formula & space group & system & method & remark & result \\
\hline
diamond cubic Si & - & complex formed by a substitutional Sb atom and interstitial N, charge 0, Cs symmetry, local vibrational mode: the 3rd highest of 3, mostly of atoms other than the defect's N & r2SCAN & - & kinetic energy fraction of the mode localized on a Si neighbor at 1.79 Å from the defect N 0.49; kinetic energy fraction of the mode localized on a Si neighbor at 1.74 Å from the defect N 0.17; kinetic energy fraction of the mode localized on a Si neighbor at 1.71 Å from the defect N 0.14; proportion of the vibrational mode's kinetic energy localised on the nitrogen of the defect 0.08 \\
a-SiO$_{2}$ (4.1 OH/nm²) & - & reaction imidazole → N2C3H3* + H* (by N-H scission, opening one of the surface's Si-O bonds), A = 1.45 nm² per cell & HSE06-D3(BJ)//r2SCAN+rVV10 & r2SCAN+rVV10 missed its lab check on barriers; one patch of a glass that a learned potential made; the slab has a lower form & activation energy from the adsorbed state 2.44 eV; TS energy relative to separated reactants 1.08 eV \\
monoclinic ZrO$_{2}$ & - & complex formed by Cl replacing O and an O interstitial, lowest formation energy configuration for each q & HSE06 & not checked against measurements & change in charged-state formation energy at E$_{F}$ = VBM, q = -1, hydrostatic ΔV/V = -1.5% 153 meV; change in charged-state formation energy at E$_{F}$ = VBM, q = -1, hydrostatic ΔV/V = +1.5% -124 meV; formation energy at -2% (001) biaxial strain relative to the unstrained crystal, charge state -1, Fermi level at the valence band maximum 396 meV; formation energy at +2% (001) biaxial strain relative to the unstrained crystal, charge state -1, Fermi level at the valence band maximum -241 meV; formation energy relative to the unstrained crystal at -1% strain under [100] uniaxial stress, charge -1, Fermi energy at the valence band edge 20 meV; formation energy relative to the unstrained crystal at +1% strain under [100] uniaxial stress, charge -1, Fermi energy at the valence band edge -13 meV \\
4H-SiC & P6$_{3}$mc & Ni replacing Si, 4H polytype, charge +1, spin 1/2, on the hexagonal site of Si, about Cs symmetry, nucleus: Ni with 4 C at 1.92 to 1.94 Å, part of the defect and with the most spin & DD-PBE0 on HSE06 geometries & not checked against measurements & nuclear quadrupole coupling constant e²qQ/h of ⁶¹Ni -39.1 MHz \\
RuH(PF$_{3}$)$_{3}$⁻ formation by electron attachment to gas-phase RuH$_{2}$(PF$_{3}$)$_{3}$ with loss of a neutral hydrogen atom & - & - & r2SCAN-D4//ωB97X-D3(BJ) & not checked against measurements & 0 K thermochemical threshold energy 0.15 eV \\
a-InGaZnO$_{4}$ & - & In atom (bonded to 6 O; 3.27 Å from the defect) at an O vacancy holding two H (charge 0; as two H on metals; the missing O was bonded to 3 In and 1 Zn; nearest metals In at 1.8 Å, Zn at 2.0 Å, In at 2.2 Å, In at 2.6 Å and Ga at 3.5 Å) & HSE06 on r2SCAN geometries & such values missed their lab check, which had only other elements; a learned potential made the glass; includes a lasting rearrangement of the glass & quadrupole coupling constant C_Q of ¹¹⁵In -139 MHz \\
Mo & Im-3m & freestanding [110]-oriented nanowire, 1.04 nm in diameter,, 24 atoms/cell & PBEsol on rescaled r2SCAN geometries & not checked against measurements & excess energy with respect to bulk at 0 K 1.275 eV/atom; excess energy normalized by the nominal surface area at 0 K 3.43 J/m^2 \\
CaCu5-type YCu$_{5}$ & P6/mmm & - & r2SCAN + spin-orbit coupling & not checked against measurements & spin-summed Fermi surface area 31.5 Å⁻²; average carrier speed at the Fermi level 7.15 ×10⁵ m/s; g(E$_{F}$), electronic density of states per atom at the Fermi level 0.426 states/(eV atom) \\
aqueous half-reaction [MoOCl(OH)2(H2O)2] + H⁺ + e⁻ ⇌ [MoCl(OH)3(H2O)2] & - & - & ωB97M-V/C-PCM//B3LYP-D4 with no outer waters & the same calculation in ωB97M-V/SMD missed its lab check & standard redox potential (vs. SHE) -0.10 V \\
clean Cu(100) & - & ordered monolayer of the thiol C11H24OS (R-SH → RS* + ½ H2, R = 11-hydroxyundecyl), 3.94 molecules per square nanometre, with 1 in the computational cell & BEEF-vdW on rev-vdW-DF2 geometries & not checked against measurements; without the metal adatoms that real thiolates bind & energy change per molecule on reaction of the gas with the uncoated surface (negative if energy is released) -1.77 eV \\
bare Cu2O(111) & - & ordered monolayer of the alcohol C12H26O (R-OH → RO* + H*, R = dodecyl, H* on a surface anion), 3.23 molecules per nm², 1 per cell & r2SCAN+rVV10 on rev-vdW-DF2 geometries & not checked against measurements; a non-stoichiometric surface may be more stable; protons moved, so the layer isn't quite the equation's product; includes a rearrangement of the surface & energy change per molecule on reaction of the gas with the uncoated surface (negative if energy is released) -2.15 eV \\
reaction Ni(Me-amd)2* → Ni(Me-amd)* + Me-amd* on Ni-terminated δ-Ni2Si(100) (axes b < a < c) precovered with 6.4 CH3 per nm² & - & 1.57 nm² cell, Me-amd: N,N'-dimethylacetamidinate & r2SCAN+rVV10//rev-vdW-DF2 & the same calculation in rev-vdW-DF2 missed its lab check on clean surfaces' barriers; the surface itself rearranges; the layer rearranges into a higher form than its reference, and a lower one may exist; the barrier may be too high, as the path starts above the reactants' lowest state; the saddle has no imaginary mode on a rigid slab; DFT didn't follow the whole path; the saddle is mainly another motion than the bond's breaking & transition-state energy relative to the adsorbed reactant 0.78 eV \\
NH$_{2}$/H-terminated AlN(10-10) (one NH$_{2}$ per surface Al, one H per surface N) & - & reaction N-H* + BCl3 → N-BCl2* + HCl (first ligand exchange), in-plane supercell area of 0.93 nm² & r2SCAN+rVV10 & - & ZPE correction to the activation energy relative to the adsorbed state -0.10 eV; ZPE correction to the TS energy (relative to separated reactants) -0.02 eV; ZPE contribution to the adsorption energy of the intact reactant 0.08 eV; zero-point contribution to the reaction energy, with reactants and products each at infinite separation -0.09 eV \\
elementary step SiI* + H* → HI* + Si* on tetragonal WSi$_{2}$(112) with Si termination & - & - & RPBE//rev-vdW-DF2 & not checked against measurements & ΔE of reaction with adsorbates at infinite separation 1.33 eV \\
gaseous MoCp(CO)2(NO)⁺ & - & doublet, cation of: dicarbonyl(cyclopentadienyl)(nitrosyl)molybdenum & ωB97X-D3(BJ) & - & Hirshfeld charge on Mo 0.49 e; sum of Hirshfeld atomic charges over the C5H5 ligand 0.26 e; Hirshfeld charge on each CO ligand 0.14 e; Hirshfeld charge on the nitrosyl ligand -0.02 e; integrated spin density on the Mo atom (Hirshfeld partitioning) 0.85; Hirshfeld spin density on the cyclopentadienyl ligand 0.09 \\
In-Ga-Zn oxide (amorphous, 5:1:3 metal atomic ratio) & - & O atom (neighbours Ga at 1.87 Å (which has 4 O), Zn at 1.88 Å (3 O), Zn at 1.91 Å (4 O); 2.86 Å from the defect) at an O vacancy (charge +2; the missing O was bonded to 2 In and 2 Zn; nearest metals In at 2.4 Å, Zn at 2.5 Å, Zn at 2.5 Å, In at 2.7 Å and Zn at 3.0 Å) & LAK ΔSCF on r2SCAN geometries & not checked against measurements; a learned potential made the glass; without the cell's charged background, about 0.2 eV higher per unit of positive charge & O 1s XPS binding energy shift vs. the mean over O atoms in the defect-free film 0.39 eV \\